First-principles data

Formula; Symmetry; System; Theory; A(¹³C) principal value (smallest in magnitude) [MHz]; Principal ¹³C hyperfine coupling constant of intermediate magnitude [MHz]; Largest-magnitude principal component of the carbon-13 HFC tensor [MHz]; Core-polarization contribution to the ¹³C isotropic hyperfine coupling constant [MHz]
4H-silicon carbide; P6₃mc; nearest-neighbor Al_{Si}–Mg_{Si} pair, 4H polytype, charge -1, spin 1, on the hexagonal site of Si and the quasi-cubic site of Si, about Cs symmetry, nucleus: C with 3 Si at 1.82 to 1.84 Å and 1 Mg at 2.08 Å, 3.4 Å from the atom with the most spin, mean of 2 alike; HSE06; 0.98; 2.21; 17.5; -6.56